{"compound": "Ti2Ga", "space_group": "No. 139", "system": "tungsten dopant on a titanium site, 1/18 substitution", "method": "r²SCAN+SOC", "density of states within about 0.4 eV of the Fermi level [states/eV per atom]": 0.734}
{"compound": "KInTe2", "space_group": "No. 140", "system": "(100)-oriented surface, 4.3 Å thick film", "method": "PBEsol+D3", "remark": "doubtful: it includes the strain energy of another functional's geometry", "surface energy [J/m²]": 0.37}
{"compound": "Ba4PtPdBr2", "space_group": "No. 10", "system": "neutral palladium-on-bromine antisite defect (site 2 of 2), 32-atom supercell, referenced to the pure elements", "method": "DFT (PBEsol)", "formation energy [eV]": 3.30}
{"compound": "Ba2SiS4", "space_group": "Ama2", "system": "Al substituting for Si, 1 in 4", "method": "DFT (r2SCAN)", "substitution energy [eV]": 0.83}
{"compound": "AsSeCl", "space_group": "No. 156", "method": "MACE-MPA-0+D3(BJ) (machine-learned potential)", "volume [Å³ per atom]": 26.0}
{"compound": "rock-salt CrN", "space_group": "No. 225", "system": "aluminum dopant on a chromium site, x_Al = 6.25%", "method": "PBEsol+DMFT", "remark": "not the ground state", "largest lasting moment of a d shell in the paramagnet [μB]": 2.651, "largest instantaneous moment of a d shell [μB]": 2.906}
{"compound": "MoFe2Al", "space_group": "No. 225", "system": "(110)-oriented surface, 10.2 Å thick film", "method": "DFT (r2SCAN)", "remark": "not the ground state; doubtful", "work function [eV]": 4.52}
{"compound": "Ti4Co7Ge6", "space_group": "No. 229", "system": "zirconium dopant on a titanium site, 1/8 substitution", "method": "SG4", "density of states within about 0.4 eV of the Fermi level [states/eV per atom]": 0.744}
{"compound": "CuCo3Ni2S8", "space_group": "No. 160", "system": "cadmium dopant on a nickel site (4-fold site), 1/4 substitution", "method": "DFT (r2SCAN)", "substitution energy [eV]": 0.22}
{"compound": "MgAgSn", "space_group": "No. 216", "system": "(110)-oriented surface, 9.1 Å thick film", "method": "hybrid DFT (HSE06)", "work function [eV]": 4.39}
{"compound": "TiCr2", "space_group": "Fd-3m", "system": "Rh substituting for Ti, 1 in 8", "method": "DFT-LDA", "density of states within about 0.4 eV of the Fermi level [states/eV per atom]": 0.920}
{"compound": "BaMg6Ag4", "space_group": "No. 187", "system": "neutral silver-on-magnesium antisite defect (12-fold site), 33-atom supercell, referenced to the pure elements", "method": "DFT (PBEsol)", "formation energy [eV]": 0.16}
{"compound": "Cd6HgTe7", "space_group": "No. 1", "system": "neutral cadmium monovacancy (site 1 of 6), calculated in a cell of 28 atoms", "method": "DFT (r2SCAN)", "mean outward shift of the defect site's first shell of neighbours [Å]": -0.235, "largest shift of a host atom [Å]": 0.266}
{"compound": "La2Pd2Pt4Ga", "space_group": "C2", "method": "rMS-RPBEl", "remark": "doubtful: it includes the strain energy of another functional's geometry", "energy of mixing from La2Pt6Ga and La2Pd6Ga in the C2/m structure [meV/atom]": -11.99}
{"compound": "Y6As2SbBi3", "space_group": "No. 2", "system": "neutral yttrium monovacancy (next to 2 As, 3 Bi and 1 Sb), calculated in a cell of 36 atoms", "method": "DFT (PBEsol)", "density of states within about 0.4 eV of the Fermi level [states/eV per atom]": 0.313}
{"compound": "Al5BN3As3", "space_group": "P3m1", "system": "neutral N vacancy (site 1 of 3), 48-atom cell, from the pure elements", "method": "vdW-DF3-opt1", "remark": "doubtful: it includes the strain energy of another functional's geometry", "formation energy [eV]": 3.34}